DFT results

* Cu2TiTe3, I substituting for Te (next to 3 Cu and 2 Ti) in a sheet, 16.7% I: r2SCAN-L (remark: doubtful) work function φ 4.0 eV
* VWO4 (010) in Pbcn, #60, 5.5 Å thick: MACE-MPA-0 (machine-learned potential) (remark: not the ground state) γ_surf 1.1 J/m2
* KZnP in P63/mmc, (11-20) surface, 6.1 Å film: GAM VBM depth below vacuum 3.9 eV
* Zn4SnSi3P8 in C2: r²SCAN mean atomic volume 20 Å3/atom